Calculations on the reaction N-H* + Mo(PhEt)2 → N-Mo(PhEt)(PhEt·H)* (Mo(PhEt)2 = bis(ethylbenzene)molybdenum) on amorphous Si3N4 film surface with NH2 and NH site densities of 4.3 and 4.3 nm⁻², respectively (surface cell area 1.16 nm², p = 10 Pa) with transition-state theory on optB88-vdW//r²SCAN+rVV10 (remark: r2SCAN+rVV10 missed its lab check on sticking probabilities; a lower path may exist; crowded by its periodic images; its edge-sharing tetrahedra may be unusually reactive; one patch of a glass that a learned potential made; the slab has a lower form; with estimated vibrations) yield a log10 of the rate constant from the adsorbed state in s⁻¹ at 250 °C of -6.7. Calculations on the reaction AlH3(NMe3) → AlH3* + NMe3 (AlH3(NMe3) = trihydrido(trimethylamine)aluminium) on methylated amorphous SiO2 with 2.8 × 10¹⁴ Si-CH3/cm² and 1.4 × 10¹⁴ OH/cm² (SiOCH model) (surface cell area 1.45 nm², p = 10 Pa) with transition-state theory on HSE06-D3(BJ)//r²SCAN+rVV10 (remark: r2SCAN+rVV10 missed its lab check on sticking probabilities; one patch of a glass that a learned potential made; the saddle may be that of another motion; the slab may have a lower form; with estimated vibrations) yield a log10 of the rate constant from the adsorbed state in s⁻¹ at 250 °C of 3.6. Calculations on the reaction [C4H9S]* + Hf(NMe2)4 → NMe2* + [C4H9S]Hf(NMe2)3 (Hf(NMe2)4 = tetrakis(dimethylamido)hafnium) at a full inhibitor layer of butanethiol (bound by BuSH + OH* → C4H9S* + H2O; 3.3 per nm²) on a-HfO2 slab with 6.7 surface OH per nm² (surface cell area 1.19 nm², p = 10 Pa) with transition-state theory on optB88-vdW//r²SCAN+rVV10 (remark: not checked against measurements; from a constrained structure, not a true saddle; one patch of a glass that a learned potential made; with estimated vibrations) yield a log10 of the rate constant from the adsorbed state in s⁻¹ at 250 °C of -3.4. Calculations on the reaction Ru(tmm)(CO)3 → Ru(tmm)(CO)2* + CO* (Ru(tmm)(CO)3 = tricarbonyl(trimethylenemethane)ruthenium) at a full inhibitor layer of butylphosphonic acid (bound by BuPO3H2 → PC4H10O3* + ½ H2; 5.7 per nm²), less one molecule per cell, on Ru(0001) (clean surface) (surface cell area 1.57 nm², p = 10 Pa) with transition-state theory on optB88-vdW//r²SCAN+rVV10 (remark: not checked against measurements; from a constrained structure, not a true saddle; the inhibitors move aside, over an unknown barrier; the reference layer relaxed to a lower form; with estimated vibrations) yield a log10 of the rate constant from the adsorbed state in s⁻¹ at 250 °C of -23.8.